Compound; Symmetry; System; Theory; Calculated band gap [eV]; experiment
Zn2Ge; Fm-3m; using the Zn2Si cell parameters; HSE06; 0.00; -
TaVS5; P-1; -; HSE06; 0.00; -
BaSbAuTe3; P21/m; -; r2SCAN; 0.42; -
Co4Ni2Al3In3; I4/mmm; -; BLYP; 0.00; -
chalcopyrite magnesium germanium diphosphide; -; +0.8% axial strain in the [001] direction; HISS; 2.44; unstrained MgGeP2 (sphalerite, F-43m): band gap 2.0 eV
SnHf2SiO8; P2/m; -; PBE0; 4.76; -
Ag2ZnSnS4; I-42m; +1.5% biaxial strain in the (001) plane; r2SCAN+rVV10; 0.60; -
Zr2Hf3Ir; R-3m; using the Zr2Ti3Ir cell parameters; rev-vdW-DF2; 0.00; -
SrLuSb; I4/mmm; -; HSE06; 0.00; -
Ba2SF2; P-3m1; using the Sr2SF2 cell parameters; TASK; 4.98; -
Pb3SnSe2Te2; R3m; -; HSE06; 0.59; -
RbKBaSrBr6; R3; using the RbKBaSrI6 cell parameters; r2SCAN; 4.74; -